[r2SCAN+rVV10//rev-vdW-DF2] CH3/Ir(211) with 1.6 acac nm⁻² preadsorbed, 1.82 nm² cell, acac: acetylacetonate (remark: the same calculation in rev-vdW-DF2 missed its lab check on clean surfaces; the layer has a lower arrangement that the search missed; the search may have missed a lower arrangement of the layer): surface binding energy of the adsorbate, Eb (negative if bound) = -2.53 eV